| Formula | Symmetry | System | Theory | Result |
|---|---|---|---|---|
| trigonal AgNi2Te3 | #164 | neutral Ag-on-Ni antisite defect (next to 6 Te), 36-atom supercell | PBEsol+DMFT | largest screened d-shell local moment in the paramagnetic phase 0.021 Bohr magnetons; largest unscreened (instantaneous) d-shell local moment 0.994 Bohr magnetons |
| rhombohedral Al4AgCo2 | #166 | neutral Ag vacancy, 28-atom supercell | PBEsol+DMFT | largest screened d-shell local moment in the paramagnetic phase 0.370 Bohr magnetons; largest unscreened (instantaneous) d-shell local moment 1.401 Bohr magnetons |
| antiperovskite InTi3N | - | Y atom occupying an In lattice site, substituted fraction x = 1/8 | PBEsol+DMFT | largest screened d-shell local moment in the paramagnetic phase 0.263 Bohr magnetons; largest unscreened (instantaneous) d-shell local moment 1.618 Bohr magnetons |
| tetragonal Fe5Sb4 | #87 | - | PBEsol+DMFT | largest screened d-shell local moment in the paramagnetic phase 1.494 Bohr magnetons; largest unscreened (instantaneous) d-shell local moment 2.225 Bohr magnetons |
| open-framework Si (Si24) | #63 | substitutional vanadium (site 2 of 3), substituted fraction x = 1/36 | PBEsol+DMFT | largest screened d-shell local moment in the paramagnetic phase 3.000 Bohr magnetons; largest unscreened (instantaneous) d-shell local moment 3.305 Bohr magnetons |
| tetragonal V5S4 | #87 | - | PBEsol+DMFT | largest screened d-shell local moment in the paramagnetic phase 0.204 Bohr magnetons; largest unscreened (instantaneous) d-shell local moment 1.840 Bohr magnetons; effective mass enhancement 1.289 |
| hexagonal SnZnNi6 | #187 | - | PBEsol+DMFT | largest screened d-shell local moment in the paramagnetic phase 0.167 Bohr magnetons; largest unscreened (instantaneous) d-shell local moment 0.987 Bohr magnetons |
| tetragonal CoMgB | #129 | neutral Mg vacancy, 24-atom supercell | PBEsol+DMFT | largest screened d-shell local moment in the paramagnetic phase 0.088 Bohr magnetons; largest unscreened (instantaneous) d-shell local moment 1.383 Bohr magnetons |
| tetragonal Ni5CrP | #123 | - | PBEsol+DMFT | largest screened d-shell local moment in the paramagnetic phase 3.266 Bohr magnetons; largest unscreened (instantaneous) d-shell local moment 3.584 Bohr magnetons |
| rhombohedral RhNaSe2 | #166 | - | PBEsol+DMFT | largest screened d-shell local moment in the paramagnetic phase 0.014 Bohr magnetons; largest unscreened (instantaneous) d-shell local moment 1.161 Bohr magnetons |
| NiCu3 | C2/m | - | PBEsol+DMFT | largest screened d-shell local moment in the paramagnetic phase 0.122 Bohr magnetons; largest unscreened (instantaneous) d-shell local moment 0.963 Bohr magnetons |
| tetragonal Pt8Ti | #139 | Li atom occupying a Pt lattice site (next to 11 Pt and 1 Ti), dopant: Li, 12.5% | PBEsol+DMFT | largest screened d-shell local moment in the paramagnetic phase 0.048 Bohr magnetons; largest unscreened (instantaneous) d-shell local moment 1.544 Bohr magnetons |
| cubic NiFeSr2O6 | #225 | - | PBEsol+DMFT | largest screened d-shell local moment in the paramagnetic phase 3.231 Bohr magnetons; largest unscreened (instantaneous) d-shell local moment 3.452 Bohr magnetons |
| rhombohedral AlCr3Zn2Se8 | #166 | neutral Zn vacancy, 28-atom supercell | PBEsol+DMFT | largest screened d-shell local moment in the paramagnetic phase 3.226 Bohr magnetons; largest unscreened (instantaneous) d-shell local moment 3.436 Bohr magnetons |
| LaCrCl6 | Fm-3m | - | PBEsol+DMFT | largest screened d-shell local moment in the paramagnetic phase 3.028 Bohr magnetons; largest unscreened (instantaneous) d-shell local moment 3.186 Bohr magnetons |
| tetragonal FeScGe | #129 | neutral Sc vacancy, 24-atom supercell | PBEsol+DMFT | largest screened d-shell local moment in the paramagnetic phase 1.923 Bohr magnetons; largest unscreened (instantaneous) d-shell local moment 2.395 Bohr magnetons |